* B2Ga2P3Sb (space group R3m), +1.5% equibiaxial strain in (0001): MACE-MPA-0 (machine-learned potential) strain energy 5.145 meV/atom, mean biaxial stress (tension positive) 3.026 GPa
* ordered In0.5Ga0.25Al0.25N (space group Amm2), +1% [100] uniaxial strain, lateral dimensions fixed: PET-OMat-S+D3(BJ) (machine-learned potential) strain energy 1.142 meV/atom, axial stress under uniaxial loading (tensile positive) 2.745 GPa
* SrTlO6I (space group P312), -1% uniaxial strain along [1-100]: SOGGA11 strain energy 0.597 meV/atom, axial stress under uniaxial loading (tensile positive) -0.957 GPa
* Cr2FeGaN (space group P4/mmm), +2.4% (001) biaxial strain, out-of-plane dimension fixed: GGA-PBEsol strain energy 21.70 meV/atom, mean biaxial stress (tension positive) 12.96 GPa
* CoNb2Ru8Ta (space group Cm), -0.5% equibiaxial strain in (001): MACE-MPA-0 (machine-learned potential) strain energy 1.071 meV/atom, mean biaxial stress (tension positive) -2.366 GPa
* AgBaBi (space group P63/mmc), -1.5% equibiaxial strain in (11-20): MACE-MPA-0 (machine-learned potential) strain energy 2.765 meV/atom, mean biaxial stress (tension positive) -0.904 GPa
* pseudobrookite MgO5Ti2, under +3.6% shear between [010] and [100]: rigid-ion Morse (force field) strain energy 3.299 meV/atom, stress in shear 2.519 GPa
* Nb2Ru3Ti3 (space group Cmmm), under +1.5% shear between [010] and [100]: PET-MAD-S 1.6 (machine-learned potential) strain energy 0.731 meV/atom, stress in shear 0.969 GPa
* wurtzite MgTe (space group P63mc), +1.8% shear strain between [1-100] and [11-20]: PET-OMat-S (machine-learned potential) strain energy 0.360 meV/atom, stress in shear 0.196 GPa
* BaSrZrTiO6 (space group F-43m), +1.5% uniaxial strain along [001]: r²SCAN strain energy 2.402 meV/atom, axial stress under uniaxial loading (tensile positive) 3.967 GPa
* Al2La4O (space group I4/mmm), under +1.2% shear between [110] and [001]: PET-OMat-S (machine-learned potential) strain energy 0.181 meV/atom, stress in shear 0.147 GPa
* Ag2O6PV (space group C2/m), +2% (100) biaxial strain, out-of-plane dimension fixed: r²SCAN strain energy 6.246 meV/atom, mean biaxial stress (tension positive) 4.455 GPa
* ordered Mg0.25Cd0.75O (space group Pmmm), +3% (001) biaxial strain, out-of-plane dimension fixed: GGA-PBEsol (remark: doubtful: two programs disagree under PBEsol) strain energy 20.13 meV/atom
* cubic LaAlO3 (space group Pm-3m), +1% biaxial strain in the (001) plane: GGA-PBEsol strain energy 2.609 meV/atom, mean biaxial stress (tension positive) 3.835 GPa
* ordered In0.25Al0.75P0.75Sb0.25 (space group Pmm2), +2% [001] uniaxial strain, lateral dimensions fixed: r²SCAN strain energy 3.202 meV/atom, axial stress under uniaxial loading (tensile positive) 2.168 GPa
* Al3CuNiPdZr3 (space group P-6), +1.5% (11-20) biaxial strain, out-of-plane dimension fixed: EAM (force field) (remark: doubtful: it relaxed to a cell whose proportions differ from the given one's by over 8%) strain energy 5.805 meV/atom, mean biaxial stress (tension positive) 3.426 GPa
* tetragonal perovskite O3SnSr, -1.5% equibiaxial strain in (001): rigid-ion Morse (force field) strain energy 5.276 meV/atom, mean biaxial stress (tension positive) -4.258 GPa
* InNiPt6 (space group P4/mmm), -1% equibiaxial strain in (100): MACE-MPA-0 (machine-learned potential) strain energy 2.006 meV/atom, mean biaxial stress (tension positive) -2.108 GPa
* ordered Ga0.2Al0.8N (space group I-4), +3% [110] uniaxial strain, lateral dimensions fixed: PBEsol+D3(BJ) strain energy 10.32 meV/atom, axial stress under uniaxial loading (tensile positive) 10.19 GPa
* 3R-AgAlO2, uniaxially strained by -1.6% along [1-100]: r²SCAN strain energy 2.756 meV/atom, axial stress under uniaxial loading (tensile positive) -4.837 GPa
* C12H8O4S4 (space group C2221), +2.4% biaxial strain in the (001) plane: r2SCAN+D3(BJ)-ATM strain energy 1.708 meV/atom, mean biaxial stress (tension positive) 0.881 GPa
* ClOV, free-standing 2D crystal, +4.8% in-plane biaxial strain: PET-OMat-S (machine-learned potential) strain energy 41.54 meV/atom, average in-plane stress (tensile positive) 6.087 N/m
* In2SSn (space group I-42d), +4.5% (001) biaxial strain, out-of-plane dimension fixed: GGA-PBEsol strain energy 30.83 meV/atom, mean biaxial stress (tension positive) 3.277 GPa
* AlGaHgNi3 (space group Pmmm), -0.5% equibiaxial strain in (001): MACE-MPA-0 (machine-learned potential) strain energy 0.240 meV/atom, mean biaxial stress (tension positive) -0.579 GPa
* Cs2PbTe2 (space group Ibam), +1.2% biaxial strain in the (001) plane: PET-MAD-S 1.6 (machine-learned potential) strain energy 1.315 meV/atom, mean biaxial stress (tension positive) 0.327 GPa
* purple plague (AuAl2) (space group Fm-3m), +4.5% shear strain between [001] and [110]: MACE-MPA-0 (machine-learned potential) strain energy 6.760 meV/atom, stress in shear 2.565 GPa
* CoMn5Ni (space group R3m), -2% equibiaxial strain in (0001): PET-OMAD-S (machine-learned potential) strain energy 14.93 meV/atom, mean biaxial stress (tension positive) -12.29 GPa
* O4Sr2W (space group I4/mmm), +3% equibiaxial strain in (100): MACE-MPA-0 (machine-learned potential) strain energy 13.71 meV/atom, mean biaxial stress (tension positive) 4.661 GPa
* Mg3BN3 (space group P4/mmm), +1.5% uniaxial strain along [001]: vdW-DF2 strain energy 1.802 meV/atom, axial stress under uniaxial loading (tensile positive) 3.382 GPa
* SrCu2O2 (space group I41/amd), +0.75% uniaxial strain along [110]: MACE-MPA-0+D3(BJ) (machine-learned potential) strain energy 0.142 meV/atom, axial stress under uniaxial loading (tensile positive) 0.416 GPa
* Co3PtNi2 (space group P2/m), +1.5% uniaxial strain along [010]: EAM (force field) strain energy 1.206 meV/atom, axial stress under uniaxial loading (tensile positive) 2.204 GPa
* AlMo5 (space group Cmmm), -0.75% equibiaxial strain in (010): PET-OMat-S (machine-learned potential) strain energy 1.795 meV/atom, mean biaxial stress (tension positive) -2.439 GPa